- wurtzite aluminum nitride in P6_3mc, No. 186, calcium substituting for aluminum (Ca_Al), charge 0, spin 1/2, about Cs symmetry, nucleus: Al with 4 N at 1.88 to 1.90 Å, 3.27 Å from the atom with the most spin: DD-PBE0 on HSE06 geometries (remark: the isotropic part lacks core polarization) isotropic hyperfine parameter a for ²⁷Al 0.54 MHz, ²⁷Al anisotropic hyperfine constant b (A∥ = a + 2b) 0.69 MHz